[r2SCAN+rVV10] Ba3SnP3 (space group P21/c): m*_DOS (electrons) = 1.4 mₑ, 300 K effective density of conduction-band states NC = 4e+19 cm^-3, E_CB2 − E_CB1 = 0.15 eV, hole effective mass mp* = 0.57 mₑ, mh* (DOS) = 1.1 mₑ, effective density of states in the valence band at 300 K = 2.8e+19 cm^-3
[DFT-r2SCAN] CsV₂AsO₈ (space group No. 147): m*_DOS (electrons) = 6.6 mₑ, 300 K effective density of conduction-band states NC = 4.2e+20 cm^-3, E_CB2 − E_CB1 = 0.58 eV, hole effective mass mp* = 13 mₑ, mh* (DOS) = 25 mₑ, effective density of states in the valence band at 300 K = 3.2e+21 cm^-3
[DFT-r2SCAN] PbSb2O6-type calcium metaantimonate: m*_DOS (electrons) = 0.42 mₑ, 300 K effective density of conduction-band states NC = 6.9e+18 cm^-3, E_CB2 − E_CB1 = 2.92 eV, hole effective mass mp* = 4.7 mₑ, mh* (DOS) = 7.6 mₑ, effective density of states in the valence band at 300 K = 5.3e+20 cm^-3
[r2SCAN+rVV10] Cs₂NbCl₆ (space group No. 139): m*_DOS (electrons) = 14 mₑ, 300 K effective density of conduction-band states NC = 1.3e+21 cm^-3, separation between the lowest conduction band and the next one of the same spin = 0.00 eV, hole effective mass mp* = 10 mₑ, mh* (DOS) = 10 mₑ, effective density of states in the valence band at 300 K = 8.2e+20 cm^-3
[r2SCAN+U] SrMoSiO₅ (space group No. 15): m*_DOS (electrons) = 8.9 mₑ, 300 K effective density of conduction-band states NC = 6.6e+20 cm^-3, separation between the lowest conduction band and the next one of the same spin = 0.00 eV, hole effective mass mp* = 0.76 mₑ, mh* (DOS) = 6.6 mₑ, effective density of states in the valence band at 300 K = 4.3e+20 cm^-3
[DFT-r2SCAN] La3GaOS5 (space group Pnma): m*_DOS (electrons) = 0.60 mₑ, 300 K effective density of conduction-band states NC = 1.2e+19 cm^-3, E_CB2 − E_CB1 = 0.00 eV, hole effective mass mp* = 0.79 mₑ, mh* (DOS) = 0.96 mₑ, effective density of states in the valence band at 300 K = 2.4e+19 cm^-3
[r2SCAN+U] LaMn₄O(BO₃)₃ (space group No. 8): m*_DOS (electrons) = 0.52 mₑ, 300 K effective density of conduction-band states NC = 9.5e+18 cm^-3, separation between the lowest conduction band and the next one of the same spin = 0.77 eV, hole effective mass mp* = 8.5 mₑ, mh* (DOS) = 13 mₑ, effective density of states in the valence band at 300 K = 1.2e+21 cm^-3
[r2SCAN+rVV10] Ag₂BeSnSe₄ (space group No. 82): m*_DOS (electrons) = 0.13 mₑ, 300 K effective density of conduction-band states NC = 1.2e+18 cm^-3, E_CB2 − E_CB1 = 1.64 eV, hole effective mass mp* = 0.81 mₑ, mh* (DOS) = 1.3 mₑ, effective density of states in the valence band at 300 K = 3.6e+19 cm^-3
[r2SCAN+rVV10] C₂₀H₁₀F₆ (space group No. 15): m*_DOS (electrons) = 9.4 mₑ, 300 K effective density of conduction-band states NC = 7.3e+20 cm^-3, E_CB2 − E_CB1 = 0.00 eV, hole effective mass mp* = 6.5 mₑ, mh* (DOS) = 6.1 mₑ, effective density of states in the valence band at 300 K = 3.7e+20 cm^-3
[DFT-r2SCAN] LuTa3O9 (space group Pnma): m*_DOS (electrons) = 2.2 mₑ, 300 K effective density of conduction-band states NC = 8.1e+19 cm^-3, E_CB2 − E_CB1 = 0.00 eV, hole effective mass mp* = 2.4 mₑ, mh* (DOS) = 2.2 mₑ, effective density of states in the valence band at 300 K = 7.9e+19 cm^-3
[r2SCAN+rVV10] Ra₂MgP₂ (space group No. 36): m*_DOS (electrons) = 0.22 mₑ, 300 K effective density of conduction-band states NC = 2.5e+18 cm^-3, E_CB2 − E_CB1 = 0.49 eV, hole effective mass mp* = 0.75 mₑ, mh* (DOS) = 0.86 mₑ, effective density of states in the valence band at 300 K = 2e+19 cm^-3
[DFT-r2SCAN] K₂TlGaF₆ (space group No. 148): m*_DOS (electrons) = 1.2 mₑ, 300 K effective density of conduction-band states NC = 3.3e+19 cm^-3, E_CB2 − E_CB1 = 1.57 eV, hole effective mass mp* = 2.8 mₑ, mh* (DOS) = 7.4 mₑ, effective density of states in the valence band at 300 K = 5e+20 cm^-3
[r2SCAN+rVV10] CsNaP₃ (space group No. 69): m*_DOS (electrons) = 0.64 mₑ, 300 K effective density of conduction-band states NC = 1.3e+19 cm^-3, E_CB2 − E_CB1 = 0.76 eV, hole effective mass mp* = 0.58 mₑ, mh* (DOS) = 0.59 mₑ, effective density of states in the valence band at 300 K = 1.1e+19 cm^-3
[DFT-r2SCAN] Rb₄As₂O₇ (space group No. 5): m*_DOS (electrons) = 0.48 mₑ, 300 K effective density of conduction-band states NC = 8.5e+18 cm^-3, E_CB2 − E_CB1 = 2.42 eV, hole effective mass mp* = 15 mₑ, mh* (DOS) = 14 mₑ, effective density of states in the valence band at 300 K = 1.3e+21 cm^-3
[r2SCAN+rVV10] MgHg3Se4 (space group I-42m): m*_DOS (electrons) = 0.043 mₑ, 300 K effective density of conduction-band states NC = 2.2e+17 cm^-3, E_CB2 − E_CB1 = 2.67 eV, hole effective mass mp* = 0.78 mₑ, mh* (DOS) = 1.8 mₑ, effective density of states in the valence band at 300 K = 5.8e+19 cm^-3
[DFT-r2SCAN] CsAtO3 (space group R3m): m*_DOS (electrons) = 0.83 mₑ, 300 K effective density of conduction-band states NC = 1.9e+19 cm^-3, E_CB2 − E_CB1 = 0.00 eV, hole effective mass mp* = 0.73 mₑ, mh* (DOS) = 0.71 mₑ, effective density of states in the valence band at 300 K = 1.5e+19 cm^-3
[r2SCAN+rVV10] Cd₄ZnTe₅ (space group No. 160): m*_DOS (electrons) = 0.10 mₑ, 300 K effective density of conduction-band states NC = 8.3e+17 cm^-3, E_CB2 − E_CB1 = 0.61 eV, hole effective mass mp* = 0.64 mₑ, mh* (DOS) = 1.3 mₑ, effective density of states in the valence band at 300 K = 3.7e+19 cm^-3
[r2SCAN+U+rVV10] CsMnPuCl6 (space group P312): m*_DOS (electrons) = 10 mₑ, 300 K effective density of conduction-band states NC = 8.4e+20 cm^-3, separation between the lowest conduction band and the next one of the same spin = 0.00 eV, energy of the opposite-spin conduction band minimum above the CBM = 1.69 eV, mh* (DOS) = 23 mₑ, effective density of states in the valence band at 300 K = 2.7e+21 cm^-3
[r2SCAN+rVV10] CeIn₂PuSe₄ (space group No. 10): m*_DOS (electrons) = 8.5 mₑ, 300 K effective density of conduction-band states NC = 6.2e+20 cm^-3, separation between the lowest conduction band and the next one of the same spin = 0.03 eV, mh* (DOS) = 26 mₑ, effective density of states in the valence band at 300 K = 3.2e+21 cm^-3, energy separation to the next valence band of the same spin = 0.29 eV
[DFT-r2SCAN] Ac₂ClF₅ (space group No. 71): m*_DOS (electrons) = 0.52 mₑ, 300 K effective density of conduction-band states NC = 9.5e+18 cm^-3, E_CB2 − E_CB1 = 1.24 eV, hole effective mass mp* = 9.8 mₑ, mh* (DOS) = 13 mₑ, effective density of states in the valence band at 300 K = 1.2e+21 cm^-3
[r2SCAN+rVV10] Na3Sr2EuSb2As (space group Amm2): m*_DOS (electrons) = 0.31 mₑ, 300 K effective density of conduction-band states NC = 4.4e+18 cm^-3, separation between the lowest conduction band and the next one of the same spin = 0.31 eV, energy of the opposite-spin conduction band minimum above the CBM = 0.26 eV, hole effective mass mp* = 9.2 mₑ, mh* (DOS) = 5.7 mₑ
[DFT-r2SCAN] LaYO2Te (space group I4mm): m*_DOS (electrons) = 7.1 mₑ, 300 K effective density of conduction-band states NC = 4.7e+20 cm^-3, E_CB2 − E_CB1 = 0.96 eV, hole effective mass mp* = 0.55 mₑ, mh* (DOS) = 3.1 mₑ, effective density of states in the valence band at 300 K = 1.4e+20 cm^-3
[DFT-r2SCAN] Y₂Ag₃BiS₆ (space group No. 12): m*_DOS (electrons) = 1.1 mₑ, 300 K effective density of conduction-band states NC = 3e+19 cm^-3, E_CB2 − E_CB1 = 0.55 eV, hole effective mass mp* = 0.37 mₑ, mh* (DOS) = 1.3 mₑ, effective density of states in the valence band at 300 K = 3.9e+19 cm^-3
[DFT-r2SCAN] BiGaWO₆ (space group No. 163): m*_DOS (electrons) = 1.5 mₑ, 300 K effective density of conduction-band states NC = 4.5e+19 cm^-3, E_CB2 − E_CB1 = 0.62 eV, hole effective mass mp* = 0.59 mₑ, mh* (DOS) = 0.57 mₑ, effective density of states in the valence band at 300 K = 1.1e+19 cm^-3
[DFT-r2SCAN] rubidium pentafluoroaluminate (space group No. 123): m*_DOS (electrons) = 0.64 mₑ, 300 K effective density of conduction-band states NC = 1.3e+19 cm^-3, E_CB2 − E_CB1 = 2.59 eV, hole effective mass mp* = 26 mₑ, mh* (DOS) = 21 mₑ, effective density of states in the valence band at 300 K = 2.4e+21 cm^-3
[r2SCAN+rVV10] CsCmPo₂ (space group No. 166): m*_DOS (electrons) = 0.97 mₑ, 300 K effective density of conduction-band states NC = 2.4e+19 cm^-3, separation between the lowest conduction band and the next one of the same spin = 0.23 eV, hole effective mass mp* = 0.57 mₑ, mh* (DOS) = 0.89 mₑ, effective density of states in the valence band at 300 K = 2.1e+19 cm^-3
[DFT-r2SCAN] AcBeZrN₃ (space group No. 11): m*_DOS (electrons) = 0.68 mₑ, 300 K effective density of conduction-band states NC = 1.4e+19 cm^-3, E_CB2 − E_CB1 = 1.14 eV, hole effective mass mp* = 1.1 mₑ, mh* (DOS) = 1.8 mₑ, effective density of states in the valence band at 300 K = 5.9e+19 cm^-3
[r2SCAN+rVV10] Ba₄TiP₄ (space group No. 137): m*_DOS (electrons) = 0.99 mₑ, 300 K effective density of conduction-band states NC = 2.5e+19 cm^-3, E_CB2 − E_CB1 = 0.14 eV, hole effective mass mp* = 0.83 mₑ, mh* (DOS) = 1.9 mₑ, effective density of states in the valence band at 300 K = 6.4e+19 cm^-3
[DFT-r2SCAN] palladium trichloride (space group No. 15): m*_DOS (electrons) = 1.1 mₑ, 300 K effective density of conduction-band states NC = 3e+19 cm^-3, E_CB2 − E_CB1 = 0.18 eV, hole effective mass mp* = 1.7 mₑ, mh* (DOS) = 3.5 mₑ, effective density of states in the valence band at 300 K = 1.6e+20 cm^-3
[r2SCAN+U+rVV10] RbLiFe2Cl8 (space group C2/m): m*_DOS (electrons) = 16 mₑ, 300 K effective density of conduction-band states NC = 1.6e+21 cm^-3, separation between the lowest conduction band and the next one of the same spin = 0.00 eV, hole effective mass mp* = 4.3 mₑ, mh* (DOS) = 5.2 mₑ, effective density of states in the valence band at 300 K = 3e+20 cm^-3
[r2SCAN+rVV10] RbBiZn₂Br₈ (space group No. 148): m*_DOS (electrons) = 1.3 mₑ, 300 K effective density of conduction-band states NC = 3.6e+19 cm^-3, E_CB2 − E_CB1 = 0.24 eV, hole effective mass mp* = 5.1 mₑ, mh* (DOS) = 8.3 mₑ, effective density of states in the valence band at 300 K = 6e+20 cm^-3
[r2SCAN+rVV10] CsPbAsBr6 (space group P312): m*_DOS (electrons) = 0.90 mₑ, 300 K effective density of conduction-band states NC = 2.2e+19 cm^-3, E_CB2 − E_CB1 = 0.27 eV, hole effective mass mp* = 12 mₑ, mh* (DOS) = 15 mₑ, effective density of states in the valence band at 300 K = 1.5e+21 cm^-3